First-principles data

* gaseous bis(trimethylsilyl)tellurium (Te(SiMe3)2), Te atom (bonded to 2 Si), isolated molecule: RPBE ΔSCF on r²SCAN+rVV10 geometries (remark: its lab check passed, but lacked some of these elements; its calibration, in a metal, may not carry over) Te 3d5/2 photoelectron peak position on a vacuum-referenced binding-energy scale calibrated with one experimental line 578.27 eV